Computed values

DFT (PBE) run on hexagonal InAg3 in #187 (remark: doubtful) finished: density of states within about 0.2 eV of the Fermi level = 0.311 states/eV per atom, mean Fermi velocity = 9.513 10⁵ m/s
GFN1-xTB (tight binding) run on SiGe in Iba2 finished: density of states within about 0.4 eV of the Fermi level = 0.152 states/eV per atom, energy of mixing from Si and Ge in the Ia-3 structure = -70.34 meV/atom
r2SCAN meta-GGA run on rhombohedral Ga2NAs(11-20) surface in #160, 3.6 Å film (remark: doubtful: it includes the strain energy of another functional's geometry) finished: surface energy = 0.22 J/m2
DFT (PBE) run on B2 AgSc(110) surface in #221, 9.6 Å film (remark: doubtful: it includes the strain energy of another functional's geometry) finished: surface energy = 1.12 J/m2
DFT (PBEsol) run on AgAl in P3m1, Pb substituting for Ag (site 1 of 4), 1 in 16 finished: lattice constant a = 2.936 Å, lattice constant c = 17.89 Å, mean distance from the doped site to its 12 nearest neighbours = 2.955 Å, change in volume per atom = 2.007 %
DFT (PBEsol) run on tetragonal ZrSiSe(100) surface in #129, 7.2 Å film finished: surface energy = 1.68 J/m2
DFT-LDA run on tetragonal CoFe4(001) surface in #139, 14.1 Å film finished: magnetic moment = 2.31 μB/atom
HSE06@PBE run on 2H-WTe2 (remark: doubtful: the step to a band edge, which was taken from another method's bands, may not hold here) finished: theoretical band gap = 1.21 eV [measured: WTe2 (1T'): band gap = 0.06 eV (monolayer, film, epitaxial, approximate, spin-orbit gap, STS and ARPES)]